DFT results

## Sr$_4$Mg$_3$Rh$_2$ (C2/m)
r2SCAN results
colour CIELAB (L*): 76
colour CIELAB (a*): 0.00
colour CIELAB (b*): 5
colour CIELAB (C*): 5

## Zr$_4$InC$_2$S (P-6m2)
r2SCAN results
permittivity at 633 nm (ε1): 1.5
permittivity at 633 nm (ε2): 16

## Ag2GaAl3 (P63/mmc)
r2SCAN results
absorption of a small sphere in water (400 to 700 nm): 5.7 μm²/μm³
absorption of a small sphere in water (700 to 1350 nm): 1.5 μm²/μm³

## AgCd$_2$AlS$_4$ (I-42m)
r2SCAN results
energy above hull: 0.0 meV/atom
cohesive energy: 3.41 eV/atom
density: 4.35 g/cm³

## AcAsO$_4$ (P2$_1$/c)
r2SCAN results
mean Bader basin volume (Ac): 20.9 Å³
mean Bader basin volume (As): 7.7 Å³
mean Bader basin volume (O): 15.2 Å³

## Rb2USe3S (Immm, #71)
r2SCAN+rVV10 results
bulk over shear modulus: 2.66
longitudinal sound speed: 3.18 km/s
transverse sound speed: 1.59 km/s
mean sound speed: 1.78 km/s
Debye temperature: 164 K
minimum lattice thermal conductivity: 0.34 W/(m K)

## La$_4$Ge$_5$Si$_2$ (P2/m)
r2SCAN results
elastic constant (C11): 114 GPa
elastic constant (C12): 54.6 GPa
elastic constant (C13): 39.7 GPa
elastic constant (C22): 138 GPa
elastic constant (C23): 52.8 GPa
elastic constant (C33): 120 GPa

## Y$_2$Au$_6$In (P-3m1)
r2SCAN results
reflectance (450 nm): 57 %
reflectance (550 nm): 69 %
reflectance (633 nm): 68 %
reflectance (650 nm): 68 %

## BaPd$_2$Sn$_2$ (P2$_1$/m), 119Sn nuclear gamma resonance (NGR) spectrum
r2SCAN results
mean isomer shift against CaSnO3 or SnO2: 1.98 mm/s

## BaRhPuO$_6$ (P-31c)
r2SCAN+U results
nearest neighbours (Rh–O): 2.02 Å
nearest neighbours (Pu–O): 2.03 Å
nearest neighbours (Ba–O): 2.66 Å

## Sc$_4$Au$_5$Zn (P4/mmm)
r2SCAN results
interband ε2 (3 eV): 9.5
interband ε2 (5 eV): 7.1

## La$_3$Zn$_9$Al$_2$ (Immm)
r2SCAN results
volume: 19.5 Å³ per atom

## Sr$_2$TiS$_8$O$_{28}$ (P2$_1$/c)
r2SCAN results
formation energy: -1.78 eV per atom

## HgCr2O4 (Fd-3m)
r2SCAN+U results
electron density of states mass: 0.19 m_e
effective density of conduction states at 300 K: 2.1e+18 per cm³
distance to the next conduction band of its spin: 1.88 eV
distance to the conduction bottom of the other spin: 0.41 eV
hole mass: 5.5 m_e
hole density of states mass: 17 m_e

## MgIn$_4$Bi$_2$ (Cmmm)
r2SCAN+rVV10 results
width of hyperbolic range: 0.00 eV
mean interband ε2 from 800 to 2500 nm: 43

## Rb3Pm3ThSe8 (R-3m)
r2SCAN+rVV10 results
electron mass (in the ab plane): 0.61 m_e
electron mass (along c): 0.88 m_e